{"compound": "CdMn₃Te₄", "space_group": "P3̄m1", "system": "no spin", "method": "vdW-DF-C09", "remark": "doubtful: it includes the strain energy of another functional's geometry", "energy relative to the ferromagnetic start [meV per Mn atom]": 436.7}
{"compound": "Zn₄Te₃S", "space_group": "Cm", "system": "P1 order with 46% unlike pairs", "method": "Stillinger-Weber (force field)", "energy relative to the Cm order [meV/atom]": -9.313}